Formula, Symmetry, Theory, Colour parameter L*, a* coordinate in CIELAB color space, Color parameter b*, CIELAB chroma
Zr3Rh2Au, P4/mmm, DFT (r2SCAN), 75, 11, 18, 21
LaMgPt2Ga, I-4m2, DFT (r2SCAN), 75, 7, 13, 15
Au3Al, Pmmn, DFT (r2SCAN), 79, 13, 2, 13
V2Ni6Pd, C2/m, DFT (r2SCAN), 88, 0.00, 0.00, 0.00